Calculated properties

With PBEsol, we obtain for Al3GaN4 (Pm-3m) a static dielectric constant ε_0 of 23.

With MACE-MPA-0 (machine-learned potential), we obtain for Co2Ni2Pd (I4mm) (remark: without LO-TO splitting) a maximum zone-center phonon frequency (no LO-TO splitting) of 236 cm-1.

With LDA, we obtain for a 2D sheet of ReS4W (Cm) (2 layers) a vacuum work function of 4.5 eV.

With HSE06@PBE, we obtain for F6Li2Pt(001) surface (P42/mnm) (9.2 Å film) a computed smallest valence-to-conduction band gap at the same k-point of 4.710 eV.

Calculations on Al4Li9(100) surface (P-1) (13.0 Å film) with PBE yield a near-Fermi-level density of states (DOS, window half-width ≈ 0.2 eV) of 0.408 states/eV per atom.

Calculations on a 2D sheet of Ga2SeTe (R3m) (2 layers) with PET-MAD-S 1.6+D3(BJ) (machine-learned potential) yield a cleavage energy E_cl of 0.3 J/m^2.

With PW91, we obtain for the (11-20) surface of InAlSb2 (R3m) (9.0 Å film) an electron affinity χ of 4.0 eV.

Calculations on AlGaO6Sc2 (Cm) with PBE yield an average volume per atom of 12 Å³/atom.

Calculations on MoSi6W2(001) surface (C222) (13.2 Å film) with MACE-MPA-0 (machine-learned potential) yield a surface energy σ of 1.8 J/m^2.

With PBE, we obtain for a neutral H interstitial in Al4CuIr (R-3m) (24-atom cell) a near-Fermi-level density of states (DOS, window half-width ≈ 0.4 eV) of 0.365 states/eV per atom.

With mBJ, we obtain for a neutral H interstitial in AlLiS2 (R3m) (28-atom cell) a computed width of the largest electronic gap close to E_F of 2.717 eV and a computed ε(lowest unoccupied) − ε(highest occupied) of 0.000 eV.

Calculations on CuHf2Pt(110) surface (P4/mmm) (7.0 Å film) with RPBE yield a near-Fermi-level density of states (DOS, window half-width ≈ 0.2 eV) of 1.097 states/eV per atom.

With PBE, we obtain for a (100) thin film of C5SiTa6 (about 10 Å thick ({110} on the underlying cubic axes), with Nb for the outermost Ta) a vacuum work function of 3.7 eV.

With rSCAN, we obtain for Ag3Cr3Se2STe3 (Cm) a largest local spin magnetic moment μ_spin of 3.107 μB.

With LDA, we obtain for Na4CaCS (P-6m2) a near-Fermi-level density of states (DOS, window half-width ≈ 0.4 eV) of 0.148 states/eV per atom.

With PBE, we obtain for Pd3Pt2(001) surface (Immm) (7.0 Å film) an average nearest-neighbor distance ⟨d_NN⟩ of 2.713 Å, a film thickness measured between the outermost atomic centers of 5.412 Å and a shortest interatomic contact of 2.706 Å.

With PBEsol, we obtain for Nd2O2Te(101) surface (I4/mmm) (3.8 Å film) a magnetic moment per atom of 1.2 Bohr magnetons per atom.

Calculations on the (11-20) surface of AlBN2 (P3m1) (8.6 Å film) with optB86b-vdW yield an electron affinity χ of 2.7 eV.

With r²SCAN, we obtain for neutral Ga on the Al site in AlGa2Sb3 (Cm) (30-atom cell) a computed width of the largest electronic gap close to E_F of 0.755 eV and a computed ε(lowest unoccupied) − ε(highest occupied) of 0.755 eV.

Calculations on α-C2N3Rb(010) surface (9.8 Å film) with PBEsol yield a computed energy gap of 4.4 eV.

With PBEsol, we obtain for BaN2 (C2/c) a shortest interatomic contact of 1.220 Å.

Calculations on the (11-20) surface of wurtzite MgO (P63mc) (6.6 Å film) with revPBE+D3(BJ) yield an electron affinity χ of 2.3 eV. In the lab, MgO (Fm-3m) shows an electron affinity of 1 eV.

Calculations on β-NNb2(10-10) surface (9.1 Å film) with PET-OMAD-S (machine-learned potential) yield a surface energy σ of 2.6 J/m^2.

With PBEsol, we obtain for HgMg3S2Se2 (P3m1) an average volume per atom of 25 Å³/atom.

With r²SCAN, we obtain for Hg substituting for Al in AlInGa2O6 (R3) (1 in 4) an a-axis lattice constant of 5.128 Å, a c lattice constant of 13.69 Å, a ⟨d_NN⟩ (dopant site, 6-fold coordination) of 2.230 Å and a lattice volume change on a per-atom basis of 3.079 %.

With PBE, we obtain for a neutral O vacancy (next to 3 Al and 1 Mg) in Al3GaMg2O8 (R-3m) (28-atom cell, from the pure elements) (remark: doubtful: it includes the strain energy of another functional's geometry) an E_f of 6.6 eV.

With PBEsol, we obtain for a (110) thin film of AlN (about 11 Å thick, with Ga for the outermost Al) an average nearest-neighbor distance ⟨d_NN⟩ of 1.871 Å, a thickness d from the bottommost to the topmost atom of 9.402 Å and a nearest-neighbour distance from a substitution site to the rest of the slab of 1.831 Å.

Calculations on GaInSe2 (R3m) with LDA (remark: doubtful: the gap is so narrow that the bands may be inverted) yield an average electron effective mass of 0.06 m_0.

With r²SCAN, we obtain for a Si-on-Ga substitution (next to 1 As and 3 P) in As2Ga2InP (P3m1) (1 in 8) (remark: doubtful) a total magnetization of the cell of 0.314 μB and a largest local spin magnetic moment μ_spin of 0.040 μB.

With PBEsol, we obtain for Co2NiSi6(10-10) surface (P-3m1) (6.5 Å film) an average nearest-neighbor distance ⟨d_NN⟩ of 2.269 Å, a film thickness measured between the outermost atomic centers of 5.335 Å and a shortest interatomic contact of 2.256 Å.

Calculations on CuP2(110) surface (P21/c) (3.5 Å film) with r²SCAN yield an electron affinity χ of 4.6 eV.

Calculations on a neutral Al vacancy in wurtzite AlAs (48-atom cell) with LDA yield a mean radial shift ⟨Δr⟩ of the defect's first neighbours (negative if inward) of -0.275 Å and a largest displacement of a host atom of 0.306 Å.